Calculated properties

## clean tungsten (110) surface, reaction [C4H9S]* + Mo(cht)(CO)3 → [C4H9S]Mo(cht)(CO)2* + CO (Mo(cht)(CO)3 = tricarbonyl(cycloheptatriene)molybdenum) at a full inhibitor layer of butanethiol (bound by BuSH → C4H9S* + ½ H2; 6.1 per nm²), cell footprint 1.48 nm², gas pressure set to 10 Pa
transition-state theory on rev-vdW-DF2//r2SCAN+rVV10 results
remark: not checked against measurements; from a constrained structure, not a true saddle; its electronic state is in doubt; with estimated vibrations
lg(k/s⁻¹) for the reaction starting from the adsorbed state, 250 °C: -67.7

## amorphous Si3N4 with 4.3 F and 4.3 NH per nm², reaction N-H* + RuCp2 → N-Ru(C5H5)* + CpH (RuCp2 = bis(cyclopentadienyl)ruthenium), 1.16 nm² cell, gas at 10 Pa
transition-state theory on ωB97M-V//r2SCAN+rVV10 results
remark: not checked against measurements; its edge-sharing tetrahedra may be unusually reactive; one patch of a glass that a learned potential made; the slab has a lower form
Ea for desorption of the gaseous product (Arrhenius, 250 °C): 1.57 eV
decadic logarithm of the rate constant for release of the gaseous product from the surface in s⁻¹ at 250 °C: 4.1

## clean ruthenium (0001) surface, reaction HfCp2Me2 → C12H15Hf* + H* (by C-H scission; HfCp2Me2 = bis(cyclopentadienyl)dimethylhafnium) at a full inhibitor layer of trimethoxy(propyl)silane (bound by Si(nPr)(OMe)3 → SiC6H15O3* + ½ H2; 1.9 per nm²), cell footprint 1.57 nm², gas pressure set to 10 Pa
transition-state theory on rev-vdW-DF2//r2SCAN+rVV10 results
remark: not checked against measurements; an unconfirmed saddle; assumes that the H is carried off; the inhibitors move aside, over an unknown barrier; with estimated vibrations
log10 of net reaction events per site per second at 150 °C, disregarding competing reactions: -11.3
log10 of net reaction events per site per second at 250 °C, disregarding competing reactions: -9.8
log10 of net reaction events per site per second at 350 °C, disregarding competing reactions: -8.7

## amorphous HfO2 with 6.7 OH per nm², reaction O-H* + MoCl5 → O-MoCl4* + HCl at a full inhibitor layer of bis(dimethylamino)dimethylsilane (bound by SiMe2(NMe2)2 + H* → SiC4H12N* + C2H7N; 1.7 per nm²), less one molecule per cell,, 1.19 nm² cell
r2SCAN+rVV10 results
remark: not checked against measurements; one patch of a glass that a learned potential made
adsorbed-product state energy with respect to the isolated reactants: -1.77 eV
overall energy change of reaction from isolated reactants to isolated products: -1.33 eV